Simulation summary

crystal & system & functional & remark & result \\
\hline
O-vacancy defect in an a-In-Zn-O film composition of In:Zn = 1:5 (atomic) & N = 150 atoms, sample 3 & HSE06 (relaxed in HSE06) + transition-state theory with r²SCAN prefactors & a learned potential made the glass; not checked against measurements; corrected for the glass's own relaxation; a lower path may be missing & log10 of the defect diffusion coefficient in cm²/s for charge state +2 at 100 °C -17.3; log10 of the defect diffusion coefficient in cm²/s for charge state +2 at 200 °C -13.9; log10 of the defect diffusion coefficient in cm²/s for charge state +2 at 300 °C -11.8; log10 of the defect diffusion coefficient in cm²/s for charge state +2 at 400 °C -10.3 \\
interstitial H in amorphous Ga-Zn oxide (Ga:Zn = 1:5) & 150-atom sample no. 5 & r²SCAN + transition-state theory & a learned potential made the glass; the activation energy is too high, to judge by measurements & log D (base 10, D in cm²/s) at 100 °C with EF pinned at the CBM and trapping in the -1 charge state -17.0; log D (base 10, D in cm²/s) at 200 °C with EF pinned at the CBM and trapping in the -1 charge state -13.5; log D (base 10, D in cm²/s) at 300 °C with EF pinned at the CBM and trapping in the -1 charge state -11.2; log D (base 10, D in cm²/s) at 400 °C with EF pinned at the CBM and trapping in the -1 charge state -9.6 \\
an O vacancy in amorphous In-Ga-Zn oxide (In:Ga:Zn = 3:1:2) & 168-atom sample no. 5 & HSE06 + transition-state theory with r²SCAN prefactors & a learned potential made the glass; not checked against measurements; the highest saddle's energy is only estimated & log10 of the defect diffusion coefficient in cm²/s for charge state +2 at 100 °C -15.2; log10 of the defect diffusion coefficient in cm²/s for charge state +2 at 200 °C -12.2; log10 of the defect diffusion coefficient in cm²/s for charge state +2 at 300 °C -10.4; log10 of the defect diffusion coefficient in cm²/s for charge state +2 at 400 °C -9.1 \\
V_O defect in amorphous In-Ga-Zn oxide, In/Ga/Zn = 1/3/2 & N = 168 atoms, sample 6 & DD-PBE0 + transition-state theory with r²SCAN prefactors & a learned potential made the glass; not checked against measurements & log10 of the defect diffusion coefficient in cm²/s for charge state +2 at 100 °C -26.4; log10 of the defect diffusion coefficient in cm²/s for charge state +2 at 200 °C -21.5; log10 of the defect diffusion coefficient in cm²/s for charge state +2 at 300 °C -18.2; log10 of the defect diffusion coefficient in cm²/s for charge state +2 at 400 °C -15.9 \\
an O vacancy in amorphous In-Ga-Zn oxide (In:Ga:Zn = 1:1:4) & 156-atom sample no. 1 & DD-PBE0 + transition-state theory with r²SCAN prefactors & a learned potential made the glass; not checked against measurements & log10 of the defect diffusion coefficient in cm²/s for charge state +2 at 100 °C -24.7; log10 of the defect diffusion coefficient in cm²/s for charge state +2 at 200 °C -19.8; log10 of the defect diffusion coefficient in cm²/s for charge state +2 at 300 °C -16.6; log10 of the defect diffusion coefficient in cm²/s for charge state +2 at 400 °C -14.4 \\
interstitial H in amorphous In-Ga-Zn oxide (In:Ga:Zn = 2:2:1) & 168-atom sample no. 7 & HSE06 + transition-state theory with r²SCAN prefactors & a learned potential made the glass; the activation energy is too high, to judge by measurements & log10 of the defect diffusion coefficient in cm²/s for charge state +1 at 100 °C -17.5; log10 of the defect diffusion coefficient in cm²/s for charge state +1 at 200 °C -14.1; log10 of the defect diffusion coefficient in cm²/s for charge state +1 at 300 °C -11.9; log10 of the defect diffusion coefficient in cm²/s for charge state +1 at 400 °C -10.3 \\
O-vacancy defect in an a-In-Ga-O film composition of In:Ga = 2:1 (atomic) & N = 180 atoms, sample 4 & HSE06 (relaxed in HSE06) + transition-state theory with r²SCAN prefactors & a learned potential made the glass; not checked against measurements & log10 of the defect diffusion coefficient in cm²/s for charge state +2 at 100 °C -20.7; log10 of the defect diffusion coefficient in cm²/s for charge state +2 at 200 °C -16.5; log10 of the defect diffusion coefficient in cm²/s for charge state +2 at 300 °C -13.8; log10 of the defect diffusion coefficient in cm²/s for charge state +2 at 400 °C -11.9 \\
interstitial H in amorphous In-Zn-O with an In/Zn atomic ratio of 1/1 & N = 162 atoms, sample 7 & HSE06 (relaxed in HSE06) + transition-state theory with r²SCAN prefactors & a learned potential made the glass; the activation energy is too high, to judge by measurements & log10 of the defect diffusion coefficient in cm²/s for charge state +1 at 100 °C -17.0; log10 of the defect diffusion coefficient in cm²/s for charge state +1 at 200 °C -13.8; log10 of the defect diffusion coefficient in cm²/s for charge state +1 at 300 °C -11.6; log10 of the defect diffusion coefficient in cm²/s for charge state +1 at 400 °C -10.1 \\
amorphous indium gallium zinc oxide (In:Ga:Zn = 5:1:3 in atomic ratio) with interstitial hydrogen & N = 168 atoms, sample 3 & HSE06 + transition-state theory with r²SCAN prefactors & a learned potential made the glass; the activation energy is too high, to judge by measurements & log10 of the defect diffusion coefficient in cm²/s for charge state +1 at 100 °C -18.4; log10 of the defect diffusion coefficient in cm²/s for charge state +1 at 200 °C -15.0; log10 of the defect diffusion coefficient in cm²/s for charge state +1 at 300 °C -12.7; log10 of the defect diffusion coefficient in cm²/s for charge state +1 at 400 °C -11.1 \\
interstitial H in amorphous Ga-Zn-O with an Ga/Zn atomic ratio of 1/2 & N = 156 atoms, sample 6 & DD-PBE0 + transition-state theory with r²SCAN prefactors & a learned potential made the glass; the activation energy is too high, to judge by measurements; a lower path may be missing & log D (base 10, D in cm²/s) at 100 °C with EF pinned at the CBM and trapping in the -1 charge state -27.3; log D (base 10, D in cm²/s) at 200 °C with EF pinned at the CBM and trapping in the -1 charge state -21.7; log D (base 10, D in cm²/s) at 300 °C with EF pinned at the CBM and trapping in the -1 charge state -18.0; log D (base 10, D in cm²/s) at 400 °C with EF pinned at the CBM and trapping in the -1 charge state -15.3 \\
O-vacancy defect in an a-In-Ga-O film composition of In:Ga = 3:1 (atomic) & N = 180 atoms, sample 7 & r²SCAN + transition-state theory & a learned potential made the glass; not checked against measurements & log10 of the defect diffusion coefficient in cm²/s for charge state +2 at 100 °C -25.7; log10 of the defect diffusion coefficient in cm²/s for charge state +2 at 200 °C -20.9; log10 of the defect diffusion coefficient in cm²/s for charge state +2 at 300 °C -17.7; log10 of the defect diffusion coefficient in cm²/s for charge state +2 at 400 °C -15.5 \\
amorphous indium gallium zinc oxide (In:Ga:Zn = 2:3:1 in atomic ratio) with interstitial hydrogen & N = 174 atoms, sample 8 & HSE06 (relaxed in HSE06) + transition-state theory with r²SCAN prefactors & a learned potential made the glass; the activation energy is too high, to judge by measurements & log D (base 10, D in cm²/s) at 300 °C with EF pinned at the CBM and trapping in the -1 charge state -12.9; log D (base 10, D in cm²/s) at 400 °C with EF pinned at the CBM and trapping in the -1 charge state -11.2 \\
amorphous indium gallium zinc oxide (In:Ga:Zn = 2:1:3 in atomic ratio) with interstitial hydrogen & N = 162 atoms, sample 7 & DD-PBE0 + transition-state theory with r²SCAN prefactors & a learned potential made the glass; the activation energy is too high, to judge by measurements & log D (base 10, D in cm²/s) at 100 °C with EF pinned at the CBM and trapping in the -1 charge state -22.3; log D (base 10, D in cm²/s) at 200 °C with EF pinned at the CBM and trapping in the -1 charge state -17.7; log D (base 10, D in cm²/s) at 300 °C with EF pinned at the CBM and trapping in the -1 charge state -14.7; log D (base 10, D in cm²/s) at 400 °C with EF pinned at the CBM and trapping in the -1 charge state -12.6 \\
an O vacancy in amorphous In-Ga-Zn oxide (In:Ga:Zn = 5:1:6) & 162-atom sample no. 5 & HSE06 + transition-state theory with r²SCAN prefactors & a learned potential made the glass; not checked against measurements & log D (base 10, D in cm²/s) at 100 °C with EF pinned at the CBM and trapping in the 0 charge state -15.5; log D (base 10, D in cm²/s) at 200 °C with EF pinned at the CBM and trapping in the 0 charge state -12.4; log D (base 10, D in cm²/s) at 300 °C with EF pinned at the CBM and trapping in the 0 charge state -10.5; log D (base 10, D in cm²/s) at 400 °C with EF pinned at the CBM and trapping in the 0 charge state -9.1 \\
O-vacancy defect in an a-In-Zn-O film composition of In:Zn = 1:3 (atomic) & N = 153 atoms, sample 3 & DD-PBE0 + transition-state theory with r²SCAN prefactors & a learned potential made the glass; not checked against measurements; the highest saddle's energy is only estimated & log10 of the defect diffusion coefficient in cm²/s for charge state +2 at 100 °C -23.7; log10 of the defect diffusion coefficient in cm²/s for charge state +2 at 200 °C -19.0; log10 of the defect diffusion coefficient in cm²/s for charge state +2 at 300 °C -15.9; log10 of the defect diffusion coefficient in cm²/s for charge state +2 at 400 °C -13.7 \\
O-vacancy defect in an a-Ga-Zn-O film composition of Ga:Zn = 2:1 (atomic) & N = 168 atoms, sample 8 & HISS + transition-state theory with r²SCAN prefactors & a learned potential made the glass; not checked against measurements; corrected for the glass's own relaxation & log10 of the defect diffusion coefficient in cm²/s for charge state +2 at 100 °C -24.8; log10 of the defect diffusion coefficient in cm²/s for charge state +2 at 200 °C -19.9; log10 of the defect diffusion coefficient in cm²/s for charge state +2 at 300 °C -16.8; log10 of the defect diffusion coefficient in cm²/s for charge state +2 at 400 °C -14.6 \\
interstitial H in amorphous Ga-Zn-O with an Ga/Zn atomic ratio of 1/1 & N = 162 atoms, sample 6 & HISS + transition-state theory with r²SCAN prefactors & a learned potential made the glass; the activation energy is too high, to judge by measurements & log D (base 10, D in cm²/s) at 100 °C with EF pinned at the CBM and trapping in the -1 charge state -19.6; log D (base 10, D in cm²/s) at 200 °C with EF pinned at the CBM and trapping in the -1 charge state -15.9; log D (base 10, D in cm²/s) at 300 °C with EF pinned at the CBM and trapping in the -1 charge state -13.5; log D (base 10, D in cm²/s) at 400 °C with EF pinned at the CBM and trapping in the -1 charge state -11.8 \\
O-vacancy defect in an a-In-Ga-O film composition of In:Ga = 1:1 (atomic) & N = 180 atoms, sample 8 & DD-PBE0 + transition-state theory with r²SCAN prefactors & a learned potential made the glass; not checked against measurements & log D (base 10, D in cm²/s) at 100 °C with EF pinned at the CBM and trapping in the 0 charge state -26.2; log D (base 10, D in cm²/s) at 200 °C with EF pinned at the CBM and trapping in the 0 charge state -20.6; log D (base 10, D in cm²/s) at 300 °C with EF pinned at the CBM and trapping in the 0 charge state -17.0; log D (base 10, D in cm²/s) at 400 °C with EF pinned at the CBM and trapping in the 0 charge state -14.5 \\
V_O defect in amorphous In-Ga-Zn oxide, In/Ga/Zn = 2/1/1 & N = 171 atoms, sample 6 & r²SCAN + transition-state theory & a learned potential made the glass; not checked against measurements & log10 of the defect diffusion coefficient in cm²/s for charge state +2 at 100 °C -16.7; log10 of the defect diffusion coefficient in cm²/s for charge state +2 at 200 °C -13.7; log10 of the defect diffusion coefficient in cm²/s for charge state +2 at 300 °C -11.8; log10 of the defect diffusion coefficient in cm²/s for charge state +2 at 400 °C -10.4 \\
H at an interstitial site in low-density amorphous InGaZnO₄, ρ = 4.75 g cm⁻³ & N = 168 atoms, sample 4 & HISS + transition-state theory with r²SCAN prefactors & a learned potential made the glass; the activation energy is too high, to judge by measurements & log D (base 10, D in cm²/s) at 100 °C with EF pinned at the CBM and trapping in the -1 charge state -22.2; log D (base 10, D in cm²/s) at 200 °C with EF pinned at the CBM and trapping in the -1 charge state -17.8; log D (base 10, D in cm²/s) at 300 °C with EF pinned at the CBM and trapping in the -1 charge state -15.0; log D (base 10, D in cm²/s) at 400 °C with EF pinned at the CBM and trapping in the -1 charge state -13.1 \\
an O vacancy in amorphous In2O3 & mean over samples & HSE06 + transition-state theory with r²SCAN prefactors & a learned potential made the glass; not checked against measurements & log D (base 10, D in cm²/s) at 100 °C with EF pinned at the CBM and trapping in the 0 charge state -16.6; log D (base 10, D in cm²/s) at 200 °C with EF pinned at the CBM and trapping in the 0 charge state -13.4; log D (base 10, D in cm²/s) at 300 °C with EF pinned at the CBM and trapping in the 0 charge state -11.3; log D (base 10, D in cm²/s) at 400 °C with EF pinned at the CBM and trapping in the 0 charge state -9.8 \\
O-vacancy defect in an a-In-Zn-O film composition of In:Zn = 5:1 (atomic) & N = 174 atoms, sample 7 & HISS + transition-state theory with r²SCAN prefactors & a learned potential made the glass; not checked against measurements; the highest saddle's energy is only estimated; corrected for the glass's own relaxation & log10 of the defect diffusion coefficient in cm²/s for charge state +2 at 100 °C -13.5; log10 of the defect diffusion coefficient in cm²/s for charge state +2 at 200 °C -10.9; log10 of the defect diffusion coefficient in cm²/s for charge state +2 at 300 °C -9.2; log10 of the defect diffusion coefficient in cm²/s for charge state +2 at 400 °C -8.0 \\
amorphous indium gallium zinc oxide (In:Ga:Zn = 4:1:1 in atomic ratio) with interstitial hydrogen & N = 174 atoms, sample 2 & r²SCAN + transition-state theory & a learned potential made the glass; the activation energy is too high, to judge by measurements & log10 of the defect diffusion coefficient in cm²/s for charge state +1 at 100 °C -16.4; log10 of the defect diffusion coefficient in cm²/s for charge state +1 at 200 °C -13.5; log10 of the defect diffusion coefficient in cm²/s for charge state +1 at 300 °C -11.6; log10 of the defect diffusion coefficient in cm²/s for charge state +1 at 400 °C -10.3 \\
O-vacancy defect in an a-In-Zn-O film composition of In:Zn = 1:2 (atomic) & N = 156 atoms, sample 3 & DD-PBE0 + transition-state theory with r²SCAN prefactors & a learned potential made the glass; not checked against measurements & log D (base 10, D in cm²/s) at 100 °C with EF pinned at the CBM and trapping in the 0 charge state -19.7; log D (base 10, D in cm²/s) at 200 °C with EF pinned at the CBM and trapping in the 0 charge state -15.9; log D (base 10, D in cm²/s) at 300 °C with EF pinned at the CBM and trapping in the 0 charge state -13.4; log D (base 10, D in cm²/s) at 400 °C with EF pinned at the CBM and trapping in the 0 charge state -11.7 \\
interstitial H in amorphous In-Ga-Zn oxide (In:Ga:Zn = 1:3:6) & 154-atom sample no. 7 & HISS + transition-state theory with r²SCAN prefactors & a learned potential made the glass; the activation energy is too high, to judge by measurements & log D (base 10, D in cm²/s) at 100 °C with EF pinned at the CBM and trapping in the -1 charge state -19.8; log D (base 10, D in cm²/s) at 200 °C with EF pinned at the CBM and trapping in the -1 charge state -15.9; log D (base 10, D in cm²/s) at 300 °C with EF pinned at the CBM and trapping in the -1 charge state -13.3; log D (base 10, D in cm²/s) at 400 °C with EF pinned at the CBM and trapping in the -1 charge state -11.5 \\
an O vacancy in amorphous In-Ga oxide (In:Ga = 1:2) & 180-atom sample no. 6 & r²SCAN + transition-state theory & a learned potential made the glass; not checked against measurements; corrected for the glass's own relaxation & log D (base 10, D in cm²/s) at 100 °C with EF pinned at the CBM and trapping in the 0 charge state -22.2; log D (base 10, D in cm²/s) at 200 °C with EF pinned at the CBM and trapping in the 0 charge state -17.5; log D (base 10, D in cm²/s) at 300 °C with EF pinned at the CBM and trapping in the 0 charge state -14.4; log D (base 10, D in cm²/s) at 400 °C with EF pinned at the CBM and trapping in the 0 charge state -12.3 \\
V_O defect in amorphous In-Ga-Zn oxide, In/Ga/Zn = 1/1/2 & N = 162 atoms, sample 1 & r²SCAN + transition-state theory & a learned potential made the glass; not checked against measurements; corrected for the glass's own relaxation & log10 of the defect diffusion coefficient in cm²/s for charge state +2 at 100 °C -19.2; log10 of the defect diffusion coefficient in cm²/s for charge state +2 at 200 °C -15.7; log10 of the defect diffusion coefficient in cm²/s for charge state +2 at 300 °C -13.4; log10 of the defect diffusion coefficient in cm²/s for charge state +2 at 400 °C -11.9 \\
V_O defect in amorphous In-Ga-Zn oxide, In/Ga/Zn = 3/1/1 & mean over samples & r²SCAN + transition-state theory & a learned potential made the glass; not checked against measurements & log D (base 10, D in cm²/s) at 100 °C with EF pinned at the CBM and trapping in the 0 charge state -18.5; log D (base 10, D in cm²/s) at 200 °C with EF pinned at the CBM and trapping in the 0 charge state -15.0; log D (base 10, D in cm²/s) at 300 °C with EF pinned at the CBM and trapping in the 0 charge state -12.7; log D (base 10, D in cm²/s) at 400 °C with EF pinned at the CBM and trapping in the 0 charge state -11.1 \\
O-vacancy defect in amorphous Ga₂O₃ & mean over samples & HSE06 (relaxed in HSE06) + transition-state theory with r²SCAN prefactors & a learned potential made the glass; not checked against measurements & log10 of the defect diffusion coefficient in cm²/s for charge state +2 at 100 °C -24.2; log10 of the defect diffusion coefficient in cm²/s for charge state +2 at 200 °C -19.3; log10 of the defect diffusion coefficient in cm²/s for charge state +2 at 300 °C -16.2; log10 of the defect diffusion coefficient in cm²/s for charge state +2 at 400 °C -14.0 \\
amorphous indium gallium zinc oxide (In:Ga:Zn = 3:2:1 in atomic ratio) with interstitial hydrogen & N = 174 atoms, sample 3 & HSE06 (relaxed in HSE06) + transition-state theory with r²SCAN prefactors & a learned potential made the glass; the activation energy is too high, to judge by measurements & log10 of the defect diffusion coefficient in cm²/s for charge state +1 at 100 °C -20.2; log10 of the defect diffusion coefficient in cm²/s for charge state +1 at 200 °C -15.9; log10 of the defect diffusion coefficient in cm²/s for charge state +1 at 300 °C -13.1; log10 of the defect diffusion coefficient in cm²/s for charge state +1 at 400 °C -11.1 \\
amorphous indium gallium zinc oxide (In:Ga:Zn = 4:2:3 in atomic ratio) with interstitial hydrogen & N = 168 atoms, sample 2 & DD-PBE0 + transition-state theory with r²SCAN prefactors & a learned potential made the glass; the activation energy is too high, to judge by measurements & log10 of the defect diffusion coefficient in cm²/s for charge state +1 at 100 °C -20.9; log10 of the defect diffusion coefficient in cm²/s for charge state +1 at 200 °C -16.7; log10 of the defect diffusion coefficient in cm²/s for charge state +1 at 300 °C -13.9; log10 of the defect diffusion coefficient in cm²/s for charge state +1 at 400 °C -11.9 \\
O-vacancy defect in an a-In-Zn-O film composition of In:Zn = 2:1 (atomic) & mean over samples & DD-PBE0 + transition-state theory with r²SCAN prefactors & a learned potential made the glass; not checked against measurements & log D (base 10, D in cm²/s) at 100 °C with EF pinned at the CBM and trapping in the 0 charge state -16.0; log D (base 10, D in cm²/s) at 200 °C with EF pinned at the CBM and trapping in the 0 charge state -12.8; log D (base 10, D in cm²/s) at 300 °C with EF pinned at the CBM and trapping in the 0 charge state -10.7; log D (base 10, D in cm²/s) at 400 °C with EF pinned at the CBM and trapping in the 0 charge state -9.3 \\